cubic Ra2YMoO6 (Fm-3m) ((001)-plane biaxial strain: +1.5%) was studied in DFT-r2SCAN (remark: without LO-TO splitting), where its maximum zone-center phonon frequency (no LO-TO splitting) equals 733 cm^-1. Within DFT-PBEsol, triclinic NaScGeBr3Cl3 (P1) (remark: without LO-TO splitting) is found to have a maximum zone-center phonon frequency (no LO-TO splitting) of 287 cm^-1.